First-principles data

Ge5SnSiC5 (space group Pm) by DFT-PBEsol (remark: doubtful: the cell and its end members may not have kept one structure) => energy of mixing from Ge5Si2C5 and Ge5Sn2C5 in the Pm structure 87.73 meV/atom